When hcp Ru (+1% isotropic strain within the (0001) plane) is calculated with PBEsol, the lowest q = 0 optical phonon frequency ν_opt (minus sign if imaginary) is 205.1 cm⁻¹.
When Cd2ZnN2 (space group I4/mmm) is calculated with PBEsol, the lowest q = 0 optical phonon frequency ν_opt (minus sign if imaginary) is 63.70 cm⁻¹.
When TiAl (space group P4/nmm) (ε_[100] = -1.5%, uniaxial) is calculated with MEAM (force field), the lowest q = 0 optical phonon frequency ν_opt (minus sign if imaginary) is 92.36 cm⁻¹.
We ran EAM (force field) on PtAu (space group P4/mmm) (+0.5% isotropic strain within the (110) plane) and found that its lowest q = 0 optical phonon frequency ν_opt (minus sign if imaginary) is 97.55 cm⁻¹.
We ran PET-OMat-S (machine-learned potential) on LiFeAsO4 (space group I-4) and found that its lowest q = 0 optical phonon frequency ν_opt (minus sign if imaginary) is 144.1 cm⁻¹.
When Ba3TaTi2O9 (space group P4/mmm) is calculated with SevenNet-l3i5 (machine-learned potential), the lowest q = 0 optical phonon frequency ν_opt (minus sign if imaginary) is 61.17 cm⁻¹.
We ran rSCAN on sphalerite-type CdTe (ε_[001] = +2.4%, uniaxial) and found that its lowest q = 0 optical phonon frequency ν_opt (minus sign if imaginary) is 134.5 cm⁻¹.
We ran SevenNet-l3i5 (machine-learned potential) on PbSrSb4O12 (space group P-31m) and found that its lowest q = 0 optical phonon frequency ν_opt (minus sign if imaginary) is 58.14 cm⁻¹.
When VGa2 (space group P6_422) is calculated with PBEsol, the lowest q = 0 optical phonon frequency ν_opt (minus sign if imaginary) is 34.76 cm⁻¹.
When BaPbTi2O6 (space group I4mm) (-1% isotropic strain within the (110) plane) is calculated with PBE, the lowest q = 0 optical phonon frequency ν_opt (minus sign if imaginary) is 83.54 cm⁻¹, the orientationally averaged electronic relative permittivity ε_r,∞ is 5.798 and the n_∞ (orientational average) is 2.408.
When LiMgPtSn (space group F-43m) is calculated with PBE, the lowest q = 0 optical phonon frequency ν_opt (minus sign if imaginary) is 115.4 cm⁻¹.
When ordered In0.5Ga0.5P0.5Sb0.5 (space group P3m1) (+1.2% isotropic strain within the (0001) plane) is calculated with MACE-MPA-0+D3(BJ) (machine-learned potential), the lowest q = 0 optical phonon frequency ν_opt (minus sign if imaginary) is 50.66 cm⁻¹.
We ran PET-OMat-S (machine-learned potential) on Al2InN3 (space group I4/mmm) (in the unit cell of Sc2InN3) and found that its lowest q = 0 optical phonon frequency ν_opt (minus sign if imaginary) is -263.3 cm⁻¹.
We ran PET-OMat-S (machine-learned potential) on GaB2N2P (space group P3m1) (at a pressure of 10 GPa) and found that its lowest q = 0 optical phonon frequency ν_opt (minus sign if imaginary) is 115.3 cm⁻¹.
When GaAlS3 (space group C2/m) is calculated with MACE-MPA-0+D3(BJ) (machine-learned potential), the lowest q = 0 optical phonon frequency ν_opt (minus sign if imaginary) is -46.89 cm⁻¹.
When Ba2SnTiO6 (space group P4/mmm) is calculated with PET-OMat-S (machine-learned potential), the lowest q = 0 optical phonon frequency ν_opt (minus sign if imaginary) is -311.6 cm⁻¹.